compound; system; method; remark; result
amorphous gallium zinc oxide with an atomic Ga:Zn ratio of 5:1; "O atom (bonded to 3 Ga; 3.03 Å from the defect) at an O vacancy (charge 0; the missing O was bonded to 3 Ga; nearest metals Ga at 1.5 Å, Ga at 1.6 Å, Ga at 2.2 Å, Ga at 3.1 Å and Zn at 3.5 Å)"; HSE06 on r²SCAN geometries; "such values missed their lab check; a learned potential made the glass"; ¹⁷O C_Q 5.15 MHz
amorphous In-Zn oxide (In:Zn = 1:2); "O atom (bonded to 1 In and 3 Zn; 3.38 Å from the defect) at interstitial H (charge -1; as a hydroxyl; nearest metals Zn at 2.2 Å, Zn at 2.4 Å, Zn at 2.5 Å, Zn at 2.5 Å and Zn at 2.6 Å)"; HSE06 on r²SCAN geometries; "such values missed their lab check; a learned potential made the glass; it may ionize in a larger cell; metals trap two of the electrons, and in HSE06 such forms are almost never as stable as charge +1; includes a lasting rearrangement of the glass"; ¹⁷O C_Q -2.79 MHz
amorphous In-Ga oxide (In:Ga = 1:5); "O atom (bonded to 1 In and 2 Ga; 2.41 Å from the defect) at an O vacancy with two H 4.2 and 7.2 Å away (charge +2; as one H on metal and a hydroxyl; the missing O was bonded to 3 Ga; the metals nearest to the vacant site are Ga at 1.9 Å, Ga at 2.2 Å, Ga at 2.3 Å, Ga at 3.0 Å and Ga at 3.0 Å)"; DFT-r2SCAN; "such values missed their lab check; a learned potential made the glass"; "¹⁷O C_Q 4.45 MHz; EFG tensor asymmetry 0.70"
amorphous In-Zn oxide (In:Zn = 2:1); O atom (bonded to 3 In and 1 Zn at 2.10 to 2.19 Å), defect-free, quenched sample 5; r²SCAN with semicore states; "such values missed their lab check; a learned potential made the glass"; ¹⁷O C_Q 2.16 MHz
amorphous indium gallium oxide with an atomic In:Ga ratio of 3:1; "O atom (bonded to 1 In and 2 Ga; 3.21 Å from the defect) at an O vacancy (charge 0; the missing O was bonded to 3 In; nearest metals In at 1.6 Å, In at 2.2 Å, In at 2.6 Å, In at 2.8 Å and Ga at 3.0 Å)"; HSE06 on r²SCAN geometries; "such values missed their lab check; a learned potential made the glass"; ¹⁷O C_Q 5.29 MHz
amorphous indium gallium oxide with an atomic In:Ga ratio of 1:2; O atom (bonded to 1 In and 3 Ga at 1.90 to 2.26 Å), sample 6, generated by quenching, no defect introduced; r²SCAN with semicore states; "such values missed their lab check; a learned potential made the glass; the sign means little, as η is near 1"; ¹⁷O C_Q 1.58 MHz
amorphous indium zinc oxide with an atomic In:Zn ratio of 5:1; O atom (bonded to 3 In at 2.05 to 2.10 Å), sample 7, generated by quenching, no defect introduced; LAK on r²SCAN geometries; "such values missed their lab check; a learned potential made the glass"; ¹⁷O C_Q 4.30 MHz
amorphous gallium zinc oxide with an atomic Ga:Zn ratio of 2:1; "O atom (bonded to 2 Ga and 1 Zn; 2.82 Å from the defect) at interstitial H (charge -1; as H on metal; nearest metals Ga at 1.6 Å, Zn at 1.8 Å, Ga at 3.0 Å, Ga at 3.1 Å and Ga at 3.2 Å)"; DFT-r2SCAN; "such values missed their lab check; a learned potential made the glass; usually not the lowest form at this charge; includes a lasting rearrangement of the glass"; "¹⁷O C_Q 5.52 MHz; EFG tensor asymmetry 0.53"
amorphous oxide with a metal composition of In:Ga:Zn = 2:3:1; "O atom (bonded to 2 In and 2 Ga; 2.66 Å from the defect) at an O vacancy (charge 0; the missing O was bonded to 1 In and 2 Ga; nearest metals In at 1.3 Å, Ga at 1.8 Å, Ga at 2.4 Å, In at 3.3 Å and Zn at 3.5 Å)"; HSE06 on r²SCAN geometries; "such values missed their lab check; a learned potential made the glass; the sign means little, as η is near 1"; ¹⁷O C_Q -2.70 MHz
amorphous gallium zinc oxide with an atomic Ga:Zn ratio of 1:1; "O atom (bonded to 2 Ga and 1 Zn; 3.46 Å from the defect) at interstitial H (charge -1; as a hydroxyl; nearest metals Zn at 2.4 Å, Zn at 2.5 Å, Ga at 2.6 Å, Zn at 2.7 Å and Ga at 2.9 Å)"; LAK on r²SCAN geometries; "such values missed their lab check; a learned potential made the glass; metals trap two of the electrons"; ¹⁷O C_Q 5.49 MHz
amorphous gallium zinc oxide with an atomic Ga:Zn ratio of 1:2; O atom (bonded to 4 Zn at 1.94 to 2.23 Å), sample 4, generated by quenching, no defect introduced; r²SCAN with semicore states; "such values missed their lab check; a learned potential made the glass; the sign means little, as η is near 1"; ¹⁷O C_Q -0.61 MHz
amorphous gallium zinc oxide with an atomic Ga:Zn ratio of 1:5; "O atom (bonded to 4 Zn; 3.24 Å from the defect) at an O vacancy holding one H (charge +1; as H on metal; the missing O was bonded to 1 Ga and 3 Zn; nearest metals Ga at 1.8 Å, Zn at 2.1 Å, Zn at 2.6 Å, Zn at 2.8 Å and Ga at 3.2 Å)"; LAK on r²SCAN geometries; "such values missed their lab check; a learned potential made the glass"; ¹⁷O C_Q 4.61 MHz
amorphous In-Ga-Zn oxide (In:Ga:Zn = 10:1:1); "O atom (bonded to 3 In and 1 Zn; to 4 In without the defect; 3.85 Å from the defect) at an O vacancy holding two H (charge +2; as one H on metal and a hydroxyl; the missing O was bonded to 3 In and 1 Ga; nearest metals Ga at 1.8 Å, In at 2.2 Å, In at 2.5 Å, In at 2.8 Å and In at 3.6 Å)"; HSE06 on r²SCAN geometries; "such values missed their lab check; a learned potential made the glass; includes a lasting rearrangement of the glass"; ¹⁷O C_Q -2.29 MHz
amorphous In-Ga-Zn oxide (In:Ga:Zn = 4:1:1); O atom (bonded to 4 In at 2.19 to 2.22 Å), defect-free, quenched sample 5; r²SCAN with semicore states; "such values missed their lab check; a learned potential made the glass"; ¹⁷O C_Q 3.70 MHz
amorphous indium gallium oxide with an atomic In:Ga ratio of 1:1; "O atom (bonded to 2 In and 1 Ga; to 2 In and 2 Ga without the defect; 2.87 Å from the defect) at an O vacancy holding one H (charge -1; as H on metal; the missing O was bonded to 4 In; nearest metals In at 2.0 Å, In at 2.1 Å, In at 2.3 Å, In at 2.4 Å and In at 3.8 Å)"; HSE06 on r²SCAN geometries; "such values missed their lab check; a learned potential made the glass; it may ionize in a larger cell; metals trap two of the electrons, and in HSE06 such forms are almost never as stable as charge +1"; ¹⁷O C_Q 2.88 MHz
amorphous In-Ga-Zn oxide (In:Ga:Zn = 2:1:3); "O atom (bonded to 4 In and 1 Zn; to 3 In and 1 Zn without the defect; 3.55 Å from the defect) at an O vacancy (charge +2; the missing O was bonded to 2 In and 2 Zn; nearest metals In at 2.3 Å, In at 2.6 Å, Zn at 2.7 Å, Zn at 3.0 Å and Zn at 3.1 Å)"; LAK on r²SCAN geometries; "such values missed their lab check; a learned potential made the glass"; ¹⁷O C_Q 1.60 MHz
amorphous In-Zn oxide (In:Zn = 1:5); "O atom (bonded to 1 In and 3 Zn; 3.15 Å from the defect) at an O vacancy with one H 2.6 Å away (charge +1; as H on metal; the missing O was bonded to 1 In and 3 Zn; the metals nearest to the vacant site are Zn at 2.4 Å, Zn at 2.6 Å, Zn at 2.7 Å, In at 2.9 Å and Zn at 3.1 Å)"; DFT-r2SCAN; "such values missed their lab check; a learned potential made the glass; includes a lasting rearrangement of the glass"; "¹⁷O C_Q -2.12 MHz; EFG tensor asymmetry 0.59"
amorphous In-Ga-Zn oxide (In:Ga:Zn = 1:3:6); "O atom (bonded to 1 In, 1 Ga and 2 Zn; 3.20 Å from the defect) at interstitial H (charge -1; as H on metal; nearest metals Zn at 1.6 Å, In at 2.2 Å, Zn at 2.6 Å, Ga at 2.7 Å and Ga at 3.1 Å)"; DFT-r2SCAN; "such values missed their lab check; a learned potential made the glass; usually not the lowest form at this charge; includes a lasting rearrangement of the glass"; "¹⁷O C_Q 3.37 MHz; EFG tensor asymmetry 0.54"
amorphous indium zinc oxide with an atomic In:Zn ratio of 1:1; "O atom (bonded to 4 In; 3.29 Å from the defect) at interstitial H (charge -1; as a hydroxyl; nearest metals Zn at 2.5 Å, Zn at 2.7 Å, In at 2.8 Å, In at 2.8 Å and In at 3.0 Å)"; LAK on r²SCAN geometries; "such values missed their lab check; a learned potential made the glass; it may ionize in a larger cell; metals trap two of the electrons, and in HSE06 such forms are almost never as stable as charge +1"; ¹⁷O C_Q 2.01 MHz
amorphous indium zinc oxide with an atomic In:Zn ratio of 1:3; "O atom (bonded to 1 In and 3 Zn; 3.03 Å from the defect) at interstitial H (charge -1; as H on metal; nearest metals Zn at 1.6 Å, Zn at 2.4 Å, Zn at 2.4 Å, Zn at 2.7 Å and Zn at 3.2 Å)"; HSE06 on r²SCAN geometries; "such values missed their lab check; a learned potential made the glass; usually not the lowest form at this charge; includes a lasting rearrangement of the glass"; ¹⁷O C_Q 1.57 MHz
amorphous oxide with a metal composition of In:Ga:Zn = 1:2:1; "O atom (bonded to 2 In, 1 Ga and 1 Zn; to 2 In and 2 Ga without the defect; 3.01 Å from the defect) at an O vacancy holding two H (charge +2; as one H on metal and a hydroxyl; the missing O was bonded to 1 In, 1 Ga and 1 Zn; nearest metals Zn at 1.9 Å, Ga at 2.1 Å, In at 2.9 Å, Ga at 3.3 Å and Ga at 3.3 Å)"; DFT-r2SCAN; "such values missed their lab check; a learned potential made the glass"; "¹⁷O C_Q 3.23 MHz; EFG tensor asymmetry 0.68"
amorphous oxide with a metal composition of In:Ga:Zn = 3:1:2; "O atom (bonded to 2 In, 1 Ga and 1 Zn; 2.82 Å from the defect) at interstitial H (charge -1; as a hydroxyl; nearest metals Ga at 2.3 Å, Zn at 2.5 Å, In at 2.6 Å, In at 2.8 Å and Zn at 2.8 Å)"; LAK on r²SCAN geometries; "such values missed their lab check; a learned potential made the glass; it may ionize in a larger cell; metals trap two of the electrons, and in HSE06 such forms are almost never as stable as charge +1"; ¹⁷O C_Q -1.15 MHz
amorphous oxide with a metal composition of In:Ga:Zn = 3:2:1; O atom (bonded to 1 In and 2 Zn at 1.93 to 2.06 Å), sample 4, generated by quenching, no defect introduced; r²SCAN with semicore states; "such values missed their lab check; a learned potential made the glass"; ¹⁷O C_Q 3.59 MHz
amorphous oxide with a metal composition of In:Ga:Zn = 1:3:2; "O atom (bonded to 3 Ga; 2.85 Å from the defect) at an O vacancy with one H 3.8 Å away (charge -1; as H on metal; the missing O was bonded to 3 Ga; the metals nearest to the vacant site are Ga at 1.4 Å, In at 2.1 Å, Zn at 2.4 Å, Ga at 3.3 Å and Ga at 3.4 Å)"; HSE06 on r²SCAN geometries; "such values missed their lab check; a learned potential made the glass; metals trap two of the electrons, and in HSE06 such forms are almost never as stable as charge +1"; ¹⁷O C_Q 5.79 MHz